Calculated properties

According to one-shot HSE06 on r2SCAN+rVV10 orbitals and geometries, a vacuum-separated HfO2 (001) slab containing 4 cation planes and constructed from the non-centrosymmetric orthorhombic structure (space group Pca2_1) (c is the polar axis, 2 O per 26 Å² exchanged for F on each surface (2 F per O), faces assigned from the as-cleaved polarization) (remark: not checked against measurements; the film left that phase as it relaxed, and what it became depends on the search; rough, as the bare film leaves this phase) has a substitution energy per O replaced with 2 F, relative to the clean slab, with HF as reactant and H2O as by-product (negative if exothermic) of -2.400 eV.